Computed values

compound	method	result
hexagonal CePO4	r2SCAN+U	electron occupation of the 2p subshell per oxygen atom 4.9; VBM-referenced center of mass of the occupied O 2p partial DOS -4.91 eV
colquiriite-type LiCaNiF6	r2SCAN+U	electron occupation of the 3d subshell per nickel atom 7.6; VBM-referenced center of mass of the occupied Ni 3d partial DOS -4.11 eV; electron occupation of the 2p subshell per fluorine atom 5.7; VBM-referenced center of mass of the occupied F 2p partial DOS -1.62 eV